formula; symmetry; system; functional; remark; result; experiment
CuPt-ordered InGaSb2; -; -0.75% biaxial strain in the (0001) plane; PBE; -; computed band gap 0.00 eV; unstrained Ga0.5In0.5Sb (alloy, F-43m): band gap = 0.43 eV
Sb2STe2; P3m1; -; PET-MAD-S 1.6+D3(BJ) (machine-learned potential); -; frequency of the lowest Γ-point optical mode (negative values denote imaginary frequencies) 14.19 cm⁻¹; -
SnAl2; Pnnm; -; r²SCAN; -; volume per atom 23.7 Å^3/atom; -
CsCuCl3; C2221; -1% biaxial strain in the (001) plane; PBEsol; -; "harmonic mean of the directional hole effective masses 1.943 m_e; strain energy Es 0.859 meV per atom; average in-plane normal stress (+ tensile, − compressive) -0.400 GPa"; -
Pb3HfTi2O9; Cmmm; -; PBEsol; -; volume per atom 12.7 Å^3/atom; -
La3NbO7; Cmcm; +2.4% uniaxial strain along [100]; LDA (VWN); doubtful; average electron effective mass 1.56 m_e; -
CsCl-type ScCd; -; -; r²SCAN; -; compression modulus 74 GPa; -
InGaAs2; R3m; on the lattice of InGaP2; PET-MAD-S 1.6 (machine-learned potential); -; frequency of the lowest Γ-point optical mode (negative values denote imaginary frequencies) 39.80 cm⁻¹; -
Cs5RbI6; P2/m; -; WC; doubtful; harmonic mean of the directional hole effective masses 0.858 m_e; -
Nb6AsP5; Cm; +2% uniaxial strain along [001], other dimensions held; PBE; -; "strain energy Es 5.955 meV per atom; σ (uniaxial, tension positive) 6.020 GPa"; -
Ga3Al5N3As5; Cm; +1% biaxial strain in the (100) plane; LDA; -; computed band gap 0.00 eV; -
InAlO3; Pm-3m; at 6 GPa; PBE; -; volume per atom 9.9 Å^3/atom; -